compound  symmetry  system  theory  calculated E_gap [eV]  experiment
ZnSr3N2O  P4/mmm  in the unit cell of Ba3ZnN2O  vdW-DF3-opt1  0.5  -
yttrium aluminum fluoride (YAlF6)  Fm-3m  -3% biaxial strain parallel to (001)  LDA (VWN)  7.2  -
cesium palladium selenide (Cs2PdSe2)  Immm  in the unit cell of Cs2PdS2  DFT (PBEsol)  0.8  -
A15 V3Pb  Pm-3n  -  rVV10  0.0  band gap = 0 eV (A15, a metal, no gap)
Mg2BeS3  Cc  +3% shear strain between [010] and [001]  DFT (PBEsol)  3.2  -
Ga5InSb5As  P3m1  -  DFT (PBEsol)  0.0  -
gallium aluminum nitride (GaAlN2)  R3m  under 2 GPa pressure  evGW0@r²SCAN  4.6  -
gallium aluminum phosphide (GaAl2P3)  Imm2  under 8 GPa pressure  HSE06 hybrid DFT  2.1  -